ditantalum carbide [P-3m1, No. 164], dissolved Au, rich limits set by the pure elements or spontaneous vacancies, ignoring other compounds / DFT (r2SCAN) (remark: not checked against measurements) / Q<sub>int</sub> (equilibrium, Ta-rich, from the most stable site) 7.18 eV / Q<sub>int</sub> (equilibrium, C-rich, from the most stable site) 8.28 eV
wurtzite gallium(III) nitride, complex formed by a Ga vacancy and S incorporated on the N sublattice, net spin 2 μB at charge 0 and 1 μB at charge -1 / DFT (r2SCAN) (remark: such values missed their lab check) / E(q = 0, R<sub>eq</sub> of q = -1) − E(q = 0, R<sub>eq</sub> of q = 0) 0.40 eV / S (q = 0, from the q = -1 geometry) 8.8 / effective phonon frequency ħΩ for charge state 0 in the 0/-1 configuration coordinate diagram 35 meV / E(q = -1, R<sub>eq</sub> of q = 0) − E(q = -1, R<sub>eq</sub> of q = -1) 0.42 eV / S (q = -1, from the q = 0 geometry) 8.9 / effective phonon frequency ħΩ for charge state -1 in the 0/-1 configuration coordinate diagram 38 meV
near-interface Si vacancy, HfO<sub>2</sub>/SiO<sub>2</sub> on (001) Si<sub>0.75</sub>Ge<sub>0.25</sub> strained to the Si lattice, 3.1 Å into the Si0.75Ge0.25 from interface 1, the upper (001) face of Si0.75Ge0.25 against SiO2 / HISS (remark: one site in one model; a metastable level in HSE06; the defect moves or rebonds away from this site; a nearby site is lower; a lower state of another sort isn't counted; the same calculation in HSE06 missed its lab check) / energy of the -1/-2 transition level relative to the valence-band edge of Si<sub>0.75</sub>Ge<sub>0.25</sub> 0.78 eV
Si–O bond cleavage in Si(OH)<sub>3</sub>-OSi(NH<sub>2</sub>)<sub>3</sub> (silicon oxynitride cluster model) by H2O in aqueous solution, 3 further explicit waters, in pure water, associative path / LC-ωPBE-D3(BJ)/SMD//B3LYP-D4 (remark: this method missed its lab check) / Gibbs energy change ΔG for forming the prereaction complex from the separated reactants at 25 °C 0.8 kJ mol⁻¹ / ΔG(INT1, adduct) at 25 °C relative to separated reactants 56.4 kJ mol⁻¹ / ΔG‡ of TS2 (2 H transfers) measured from the separated reactants at 25 °C 71.9 kJ mol⁻¹ / relative Gibbs energy of the adduct INT2 (25 °C, separated reactants as zero) 33.3 kJ mol⁻¹ / TS3 free energy vs. free reactants (Si-O bond rupture, 25 °C) 52.4 kJ mol⁻¹ / ΔG(separated reactants → product complex) at 25 °C 16.2 kJ mol⁻¹
freestanding ZrO<sub>2</sub> membrane with (112) faces and 8 cation layers, derived from the tetragonal P42/nmc polymorph, indexed on a 3.6 × 3.6 × 5.2 Å cell, with 3 NH3 taken up on each face per 37 Å² cell / LDA on r2SCAN+rVV10 geometries (remark: not checked against measurements; the bare film is only metastable; it may have no barrier to the lower form; only metastable) / integral adsorption energy per NH<sub>3</sub>, starting from the uncovered film (negative for exothermic uptake) -1.339 eV
hafnium zirconate [P2<sub>1</sub>, No. 4], K incorporated on the Zr sublattice, an ordered alloy / hybrid DFT (HSE06) / r<sub>min</sub>(K–O), charge state q = +3 2.34 Å / off-center displacement of K (charge state +3) 0.76 Å / r<sub>min</sub>(K–O), charge state q = +1 2.34 Å / off-center displacement of K (charge state +1) 0.40 Å / r<sub>min</sub>(K–O), charge state q = -1 2.36 Å / off-center displacement of K (charge state -1) 0.42 Å
amorphous mixed oxide of indium, gallium and zinc in the atomic proportions 5:1:3, O atom (neighbours Ga at 1.84 Å (which has 4 O), Zn at 1.94 Å (4 O), Zn at 2.20 Å (5 O), Zn at 2.40 Å (5 O); 3.26 Å from the defect) at an O vacancy (charge +2; the missing O was bonded to 2 In and 2 Zn; nearest metals Zn at 2.4 Å, In at 2.6 Å, Zn at 2.6 Å, In at 2.7 Å and In at 3.3 Å), 1 eV broadening, energy scale calibrated to ZnO's measured peak / r2SCAN with half a core hole (remark: not checked against measurements; a learned potential made the glass; includes a lasting rearrangement of the glass) / peak absorption cross section at the oxygen K edge (1st peak out of 2) 1.09 Mb / O K-edge XAS intensity at the top of peak 2 of 2 (as a cross section) 1.06 Mb
isolated Cl adatom on clean wurtzite ZnO(10-10) / transition-state theory on HSE06//r2SCAN+rVV10 with r2SCAN+rVV10's prefactor (remark: the same calculation in r2SCAN+rVV10 missed its lab check on barriers; the program warned about an electronic state) / adatom hop rate per path along the second-easiest diffusion direction at 25 °C 1.8e+07 s⁻¹ / adatom hop rate per path along the second-easiest diffusion direction at 100 °C 2.7e+08 s⁻¹ / adatom hop rate per path along the second-easiest diffusion direction at 250 °C 5.9e+09 s⁻¹ / adatom hop rate per path along the second-easiest diffusion direction at 400 °C 3.3e+10 s⁻¹
niobium mononitride [P-6m2, No. 187], F trapped at a vacancy of N, F next to 6 Nb and 8 N, including the vacancy's formation, F taken from HF with release of H2, removed N referred to the pure element / PBEsol on rescaled r2SCAN geometries (remark: not checked against measurements) / solution energy E<sub>sol</sub> excluding zero-point energy 4.59 eV / dissolution energy with r2SCAN zero-point correction 4.54 eV
diffusion of the interstitial H along the coincidence interface of tetragonal MoSi2(110) with two sheets of graphene, matched at 4:13 surface cells, rotated by 13.9°, graphene strained by 2.1% and 1.8% / rev-vdW-DF2 (remark: the same calculation in r2SCAN missed its lab check; an idealized interface) / energy of the defect at the boundary minus that of the same defect in bulk MoSi<sub>2</sub> -1.18 eV
gas-phase protolysis Ir(CH2CHCHCH2)Cp + HCOOH → Ir(CH2CHCHCH2)(HCOO) + CpH / ωB97M-V//ωB97X-D3(BJ) (remark: this method missed its lab check on activation energies) / activation enthalpy at 298 K relative to the separated reactants on the singlet surface 142.2 kJ mol⁻¹
amorphous mixed oxide of indium, gallium and zinc in the atomic proportions 3:2:1, O atom (bonded to 3 In and 1 Zn; 2.45 Å from the defect) at an O vacancy holding one H (charge -1; as H on metal; the missing O was bonded to 1 In, 1 Ga and 2 Zn; nearest metals Ga at 1.8 Å, Zn at 1.8 Å, In at 2.4 Å, Zn at 2.4 Å and Ga at 2.6 Å) / DFT (r2SCAN) (remark: such values missed their lab check; a learned potential made the glass; it may ionize in a larger cell; metals trap two of the electrons, and in HSE06 such forms are almost never as stable as charge +1) / C_Q(¹⁷O) -2.68 MHz / EFG asymmetry parameter η 0.50